First-principles data

Task: estimate the WC result for the V_O× defect (next to 2 Zr) in TiZrBa₂O₆ [P4mm, #99] (pure-element reservoirs, 30-atom supercell) (remark: doubtful: it includes the strain energy of another functional's geometry).
Answer: formation energy 7.02 eV

Q: What does r²SCAN give for the Al_Ga× defect in Al₂Ga [C2/c, #15] (gallium-rich, 36 atoms/cell) (remark: doubtful: it includes the strain energy of another functional's geometry)?
A: The formation energy is -0.28 eV.

Q: What does PBE give for the Bᵢ× defect in NiAs-type nickel monotelluride (in-plane strain: +0.5% biaxial, plane: (0001), cell size: 32 atoms, μ_Te at the Te-rich limit) (remark: doubtful: it includes the strain energy of another functional's geometry)?
A: The formation energy is 3.12 eV.

Q: What does PBEsol give for a neutral Si vacancy (site 3 of 9) in SnSi9 [Cm] (30-atom cell, Sn-rich) (remark: doubtful: it includes the strain energy of another functional's geometry)?
A: The formation energy is 1.99 eV.

Task: estimate the SevenNet-l3i5 (machine-learned potential) result for a neutral O vacancy (4-fold site) in SnSiO4 [Cmmm] (24-atom cell, from the pure elements).
Answer: formation energy 3.20 eV

Task: estimate the r2SCAN+rVV10 result for the V_Nb× defect in NbTiCN [R3m, #160] (pure-element reservoirs, 28-atom supercell) (remark: doubtful: it includes the strain energy of another functional's geometry).
Answer: formation energy 3.35 eV

Task: estimate the PET-OMat-S (machine-learned potential) result for the Hᵢ× defect in InAlSc₆N₈ [P2/m, #10] (pure-element reservoirs, 32-atom supercell).
Answer: formation energy 1.04 eV

Task: estimate the AM05 result for the Hᵢ× defect in spinel cadmium indium oxide (pure-element reservoirs, 28-atom supercell) (remark: doubtful: it includes the strain energy of another functional's geometry).
Answer: formation energy 0.26 eV

Task: estimate the PBEsol+D3 result for the V_S× defect (site 2 of 5) in ordered Cd₀.₂Zn₀.₈S [Cm, #8] (pure-element reservoirs, 30-atom supercell) (remark: doubtful: it includes the strain energy of another functional's geometry).
Answer: formation energy 4.90 eV

Q: What does PBEsol give for the V_Hf× defect in TiHfSr₂O₆ [I4/m, #87] (pure-element reservoirs, 40-atom supercell)?
A: The formation energy is 16.23 eV.

Q: What does PBEsol give for the V_Mg× defect in HgMg₂SeTe₂ [I4̄m2, #119] ((001) biaxial strain ε = +2.4% (indexed on the ordered crystal's axes), 30 atoms per cell, elemental reference states)?
A: The formation energy is 3.82 eV.

Q: What does PET-OMAD-S (machine-learned potential) give for a neutral B interstitial in Ni2In3 [P-3m1] (30-atom cell, In-rich)?
A: The formation energy is 2.81 eV.

Task: estimate the PBEsol result for a neutral P vacancy in NbP [I41md] (36-atom cell, P-rich) (remark: doubtful: it includes the strain energy of another functional's geometry).
Answer: formation energy 4.46 eV

Q: What does RPBE give for the Cᵢ× defect in Al₃Cu₂ [P3̄m1, #164] (aluminum-rich, 30 atoms/cell) (remark: doubtful: it includes the strain energy of another functional's geometry)?
A: The formation energy is 2.24 eV.

Q: What does PBE give for the V_Bi× defect in BiMgK [P4/nmm, #129] (pure-element reservoirs, 24-atom supercell)?
A: The formation energy is 2.70 eV.

Q: What does SevenNet-l3i5 (machine-learned potential) give for the V_Rh× defect in PtRh [R3̄m, #166] (platinum-rich, 32 atoms/cell)?
A: The formation energy is 0.65 eV.